r²SCAN+rVV10 run on Zr (0001)–Sr-ended SrZrO3 (101) interface finished: spacing = 2.61 Å